HISS gives an O vacancy with added SH near the interface of amorphous SiO2 on amorphous InGaZnO4 (0.8 Å into the amorphous InGaZnO4 from interface 1) (remark: one site in one model; a metastable level in HSE06; the passivant doesn't stay bonded at the defect; includes a wider rearrangement of the stack; the same calculation in HSE06 missed its lab check) an E(+2/+1) − E<sub>V</sub>, with E<sub>V</sub> of amorphous InGaZnO<sub>4</sub> of 1.53 eV.